Calculated properties

crystal	system	functional	remark	thermodynamic transition level ε(0/-1) relative to the valence band maximum of amorphous InGaZnO$_4$ [eV]
near-interface C_O plus H in an a-SiO$_2$/a-InGaZnO$_4$ stack	2.5 Å into the amorphous InGaZnO4 from interface 2	r²SCAN	one site in one model; a metastable level in HSE06; the glass itself may hold the carrier; includes a wider rearrangement of the stack; its depth differs with its charge; the same calculation in HSE06 missed its lab check	0.78